Simulation summary

[DFT (PBEsol)] Nb5Se2S2 (C2/m): volume = 17.4 Å³/atom
[rev-vdW-DF2] BN (boron nitride) (Fmm2), two-dimensional (2D) nanosheet, layer count 3: ionization energy = 5.88 eV